Computed values

formula & case & functional & remark & transition level below conduction band (+2/0) [eV] & transition level below conduction band (+2/0, after any downhill hop at each charge) [eV] \\
\hline
oxygen vacancy occupied by two hydrogen atoms in low-density amorphous InGaZnO$_4$ (4.75 g/cm³) & mean across sites & HISS & a learned potential made the glass; not checked against measurements & 0.15 & 0.14 \\